evGW0 predicts that GeSb4S7 [P-3m1] has a theoretical band gap of 0.68 eV.

HSE06 predicts that orthopyroxene-type CoSiO3 has an enthalpy of formation of -2.35 eV per atom.

r2SCAN+rVV10 gives a (211)-oriented surface of TiGe2O6 [P4_2/mnm, #136] a surface energy γ of 1.29 J m-2.

r2SCAN+rVV10 gives the (100) surface of GaAlP2 [P-4m2] an EA (semi-local DFT) of 3.91 eV and an ionisation potential from a semi-local functional of 5.74 eV.